DFT results

Calculations on the (10-10) facet of AgAu5 (P-62m) (17.2 Å thick film) with HSE06 yield a density of states within about 0.2 eV of the Fermi level of 0.243 states/eV per atom. Calculations on the (110) facet of ordered Mg0.8Zn0.2Rh (P4/mmm) (6.5 Å thick film) with r2SCAN (remark: doubtful) yield a density of states within about 0.2 eV of the Fermi level of 0.863 states/eV per atom. Calculations on the (101) facet of CuY3Zn2 (P4/mmm) (6.6 Å thick film) with HSE06 yield a density of states within about 0.2 eV of the Fermi level of 0.803 states/eV per atom. With LDA, we obtain for ScRhPtSn (I-4m2) a density of states within about 0.2 eV of the Fermi level of 0.450 states/eV per atom and a mean Fermi velocity of 2.772 10⁵ m/s.